First-principles data

GeO$_4$Sn$_2$Zn (space group Cm), at 4 GPa by SCAN -> hole mass (harmonic mean over directions) 1.966 m_e
Al$_2$IrTi (space group I4/mmm) by PBEsol -> net moment 0.33 μB per atom
CdI2-type PtSe$_2$ by MS2 -> density of states within about 0.2 eV of the Fermi level 0.186 states/eV per atom, mean Fermi velocity 4.548 10⁵ m/s
ordered Ge$_{0.5}$Si$_{2.5}$N$_4$ (space group Pm), -1.5% biaxial strain in the (001) plane by PBE -> calculated smallest direct gap 4.140 eV
LiNbO3-type MnO$_3$Ti, at 2 GPa by PBE+U -> net moment 0.00 μB per atom
Fe3Co2Ni (space group P4/mmm) by PBEsol -> lattice constant a 2.839 Å, lattice constant c 8.182 Å, density 8.666 g/cm³, mean distance to the nearest neighbour 2.421 Å
Co$_5$Fe$_4$Pt (space group Cmmm) by PBEsol -> energy of formation 0.07 eV per atom
sudburyite (PdSb) (space group P6$_3$/mmc) by vdW-DF-cx -> density of states within about 0.2 eV of the Fermi level 0.461 states/eV per atom, mean Fermi velocity 7.667 10⁵ m/s
Li4CoF7 (space group F-43m), -0.75% biaxial strain in the (001) plane by PBE (remark: doubtful: the cells may differ in a second way, such as a distortion that only some of them made, so their differences needn't come from the stated change) -> mean distance to the nearest neighbour 1.852 Å, shortest distance from Li to its first shell of neighbours 1.785 Å, longest distance from Li to its first shell of neighbours 1.902 Å, strain normal to the (001) plane 1.218 %
trigonal Re1 S2 Te2 Ti1 (space group P3m1) by PBEsol (remark: doubtful: it includes the strain energy of another functional's geometry) -> energy of formation -0.51 eV per atom
AsCMg$_2$Y (space group P4mm) by PBEsol (remark: doubtful: it relaxed to a cell whose proportions differ from the given one's by over 8%) -> volume 18.0 Å³ per atom
L12 FeNi$_3$ by PBE -> net moment 1.18 μB per atom [measured: saturation moment per atom 1.2 μB (Cu3Au type, 0 K, ordered state)]